First-principles data

According to r2SCAN+rVV10, Co2/Ir(111) (most stable configuration found, no reaction with the surface) (remark: this method missed its lab check) has an energy released per atom when isolated adatoms aggregate into the cluster (positive if exothermic) of 0.04 eV, an adatom detachment energy (one atom, final state an isolated adatom) of 0.09 eV and an average energy per atom needed to remove all atoms of the cluster from the surface to vacuum as free atoms of 4.12 eV. At the r2SCAN with a full core hole level, an O atom (of a hydroxyl; neighbours Ga at 1.97 Å (which has 4 O), In at 2.24 Å (5 O), Zn at 2.31 Å (5 O); H at 0.966 Å; 0.97 Å from the defect) at interstitial H (charge +1; as a hydroxyl; nearest metals Ga at 2.4 Å, In at 2.6 Å, Zn at 2.8 Å, Ga at 3.2 Å and Zn at 3.3 Å) in low-density a-InGaZnO$_4$ (ρ = 4.75 g/cm³) (remark: such values missed their lab check; a learned potential made the glass) shows a change in oxygen K-edge X-ray absorption onset energy from that of the same atom without the defect of 1.10 eV and a ΔE$_{centroid}$ (O K-edge XAS, relative to the same atom without the defect) of 0.52 eV. At the PBE0-D3(BJ)//ωB97X-D3(BJ) level, the reaction SnHBr(g) → SnH(g) + Br(g) (remark: not checked against measurements) shows a bond dissociation energy D_0 of 3.34 eV. According to HSE06 on r2SCAN geometries, an O atom (bonded to 2 In and 2 Zn at 1.90 to 2.18 Å) in amorphous In-Zn oxide (In:Zn = 1:3) (defect-free, quenched sample 3) (remark: such values missed their lab check; a learned potential made the glass; the sign means little, as η is near 1) has a ¹⁷O quadrupole coupling C_Q (eQV_zz/h) of -2.13 MHz. At the r2SCAN + T-matrix and Boltzmann transport level, As on N's site in beta-Si3N4 (space group P63/m) (6h N site, charge +2, As relaxed off the site, like an interstitial beside a vacancy, no free-carrier scattering, averaged over directions) (remark: this method missed its lab check on dopants that give free carriers; the defect's scattering is probably a little low; this method makes the pure crystal's conductivity far too high; a defect's relative effect may be much too large) shows a defect concentration giving Δκ$_L$/κ$_L$,0 = −10% at 300 K of 1.5e+18 per cm³ and a defect concentration giving Δκ$_L$/κ$_L$,0 = −50% at 300 K of 2.4e+19 per cm³. According to LC-ωPBE-D3(BJ)/SMD//B3LYP-D4, the aqueous cleavage of the Si-N bond of Si(OSiH3)2(NH2)-NHSiH3 (a cluster model of silicon oxynitride) by HF2⁻ (3 further explicit waters, etchant at 1 mol/L, associative path) (remark: this method missed its lab check; the change with temperature is unreliable; probably overstates the barrier, as another protonated group would leave first; ωB97M-V's Si-N barriers are far below those from measured etch rates) has a log10 of the Eyring rate constant per bond (s⁻¹) at 80 °C and 1 M etchant of 4.9. According to r2SCAN+rVV10, tetragonal (P42/nmc) Hf0.5Zr0.5O2 with Mg on 3.12% of the cation sites and compensating vacancies on 1.56% of the O sites (clamped to the polar phase's (001) plane at -1% biaxial strain, in its own lowest orientation, one quasi-random Zr16Hf15MgO63 cell) has a Z*(Mg), mean of 2.30 e, a Z*(Hf), mean of 5.26 e, a Z*(Zr), mean of 5.39 e and a Z*(O), mean of -2.66 e. At the HSE06 level, N on O's site in amorphous In-Ga oxide (In:Ga = 2:1) (at an O site originally bonded to Ga at 1.83 Å, In at 2.03 Å, In at 2.11 Å) (remark: a learned potential made the glass; not checked against measurements, and a related check on crystals missed; a single hole may be bound too weakly; one site in one model) shows a donor ionization energy (+1/0) of 0.50 eV, an E$_c$ − ε(0/-1) of 0.42 eV, an ε(+1/0) − E$_v$ of 2.03 eV and an acceptor ionization energy (0/-1) of 2.12 eV. According to ωB97M-V//ωB97X-D3(BJ), the gas-phase dissociation InMe2(SH)⁻ → InMe2 + SH⁻ (remark: not checked against measurements) has a 0 K dissociation energy of 1.76 eV. According to ωB97M-V//ωB97X-D3(BJ), the gas-phase dissociative electron attachment e⁻ + MoOCl(NH2) → MoO(NH2)⁻ + Cl (remark: not checked against measurements; a ground state's spin is unsure) has an E$_{th}$ (thermochemical, 0 K) of 3.51 eV. At the RPBE-D3//r2SCAN+rVV10 level, AlCl3 on the Si(100)-(2×1):Cl surface, one Cl on every dimer atom (coverage 0.85 × 10¹⁴ cm⁻², molecular state) (remark: not checked against measurements; counts from the monomer, though the vapour can be largely dimers) shows a binding energy to the surface (negative if bound) of -0.33 eV. At the transition-state theory on r2SCAN+rVV10 level, the reaction Ru(EtCp)(dmpd) → Ru(EtCp)* + dmpd* (Ru(EtCp)(dmpd) = (2,4-dimethylpentadienyl)(ethylcyclopentadienyl)ruthenium) on bare TiN(100) (1.16 nm² cell, gas at 10 Pa) (remark: this method missed its lab check on sticking probabilities; a higher saddle may lie on the way; crowded by its periodic images) shows an activation energy of the reaction from the adsorbed state, from the local Arrhenius slope at 250 °C of 1.23 eV, a log10 A (s⁻¹), reaction from the adsorbed state, 250 °C of 12.5, a log10 of the first-order rate constant for reaction of the adsorbed species, in s⁻¹, at 250 °C of 0.7, a log k$_b$ (base 10, backward reaction, s⁻¹) at 250 °C of 0.1 and a log10 of the forward rate per site in s⁻¹ at 250 °C, ignoring the reverse reaction of -2.6. At the RPBE//rev-vdW-DF2 level, CH3CH2CH3 adsorbed on Al-terminated γ-TiAl(110) (remark: the same calculation in rev-vdW-DF2 missed its lab check) shows a ΔE$_{ads}$ (negative for stable adsorption) of 0.10 eV and an E$_{form}$ using CH$_4$ gas and H$_2$ gas as references of 1.71 eV. According to r2SCAN + one-dimensional multiphonon theory with HSE06 coupling, the Rh$_{Zn}$ defect in wurtzite zinc monoxide (net magnetization 1 μB (q = +2), 2 μB (q = +1)) (remark: from an extrapolated curve; other routes probably dominate; such values missed their lab check badly, and real capture can be far faster) has an electron capture cross-section σ$_n$ at 300 K via direct multiphonon emission, defect charge q = +2 before capture of 1.7e-14 cm². At the r2SCAN level, the Ti$_{Si}$ defect in CoSi$_2$ (cobalt disilicide) (space group Fm$\bar{3}$m) (remark: not checked against measurements) shows an E$_f$ − E$_f$,min for Ti sites, Co-rich limit bounded by zero native defect formation energy of 0.73 eV, an E$_f$ − E$_f$,min for Ti sites, Si-rich limit bounded by zero native defect formation energy of 1.20 eV and a ΔE$_f$ relative to the most stable Ti site (midpoint chemical potentials) of 0.96 eV. At the r2SCAN+rVV10//rev-vdW-DF2 level, the reaction Al(CH3CH(CH2)CH3)(Me-amd)* → Al(CH3CH(CH2)CH3)* + Me-amd* on Al/Sc-terminated Al3Sc(111) (Me-amd: N,N'-dimethylacetamidinate) (remark: this method puts whole depositions too far uphill) shows a reaction energy with each species adsorbed separately of -0.02 eV. According to ωB97X-D3(BJ), the gas-phase ligand exchange Al(CH3CH(CH3)O)(CH3)2 + Zn(C2H5)2 → Al(CH3CH(CH3)O)(C2H5)(CH3) + Zn(C2H5)(CH3) has an entropy change of the reaction at 298 K and 1 bar of -1.7 J/(mol K) and a zero-point energy difference (products minus reactants) of -0.2 kJ mol⁻¹. At the ωB97M-V//ωB97X-D3(BJ) level, the gas-phase dissociation InMe2(iPr) → InMe(iPr) + CH3 (remark: not checked against measurements) shows a bond dissociation energy D_0 of 2.70 eV. At the LAK on r2SCAN geometries level, a Ga atom (bonded to 5 O; 3.94 Å from the defect) at an O vacancy holding two H (charge 0; as two H on metals; the missing O was bonded to 3 Ga; nearest metals Ga at 1.6 Å, Ga at 1.8 Å, Ga at 2.7 Å, Ga at 2.8 Å and Ga at 3.4 Å) in a-Ga$_2$O$_3$ (remark: such values missed their lab check; a learned potential made the glass) shows a ⁷¹Ga quadrupolar coupling constant C_Q of -14.1 MHz. At the harmonic transition-state theory on rev-vdW-DF2 level, the reaction Mo(PhEt)2* + O* → Mo(cyclo[C(CHCH3)CHCHCHCHCH])(PhEt)* + OH* on Mo(111) (PhEt: ethylbenzene) (remark: this method missed its lab check on barriers; a lower minimum lies just before the saddle) shows a lg(k$_f$/s⁻¹) at 200 °C, site-normalised, unit coverages of 11.4, a lg(k$_f$/s⁻¹) at 300 °C, site-normalised, unit coverages of 11.5 and a lg(k$_f$/s⁻¹) at 400 °C, site-normalised, unit coverages of 11.5. At the r2SCAN level, a Zn atom (neighbours O at 1.92, 1.92, 2.02 and 2.09 Å; nearest metal Zn at 2.98 Å; 2.65 Å from the defect) at interstitial H (charge +1; as a hydroxyl; nearest metals In at 2.6 Å, Zn at 2.7 Å, In at 2.7 Å, In at 2.7 Å and In at 2.8 Å) in amorphous mixed oxide of indium, gallium and zinc in the atomic proportions 2:1:2 (remark: not checked against measurements; a learned potential made the glass; without the cell's charged background, about 0.2 eV higher per unit of positive charge; with the core hole its sign may differ) shows an initial-state Zn 1s core-level binding energy shift relative to the Zn average in the defect-free film of 0.27 eV and a defect-induced initial-state shift in the Zn 1s binding energy of the same atom of 0.42 eV. At the HSE06 (relaxed in HSE06) level, substitutional Cl on the O site in amorphous In-Ga-O (In:Ga = 1:2) (remark: a learned potential made the glass; not checked against measurements; some of its traps are shallow in r2SCAN, and may ionise in a larger cell) shows a σ of ε(+1/-1) over sites of 0.22 eV. At the optB88-vdW//rev-vdW-DF2 level, Cl overlayer of adatoms on Si-terminated Mo$_3$Si(110) (in-plane cell area 1.35 nm²) (remark: not checked against measurements) shows a mean formation energy per adsorbate at 0.7 per nm², against Cl$_2$(g) of -1.95 eV, a mean formation energy per adsorbate at 3.0 per nm², against Cl$_2$(g) of -1.97 eV, a mean formation energy per adsorbate at 4.4 per nm², against Cl$_2$(g) of -1.96 eV, a mean formation energy per adsorbate at 5.9 per nm², against Cl$_2$(g) of -1.98 eV, a mean formation energy per adsorbate at 7.4 per nm², against Cl$_2$(g) of -1.95 eV and a mean formation energy per adsorbate at 8.9 per nm², against Cl$_2$(g) of -1.86 eV. According to PBEsol, Ga-alloyed Cu(100), with a top-layer Ga fraction of 0.25 (remark: the added element's arrangement is assumed) has an E$_{vac}$ − E$_F$ of 4.63 eV.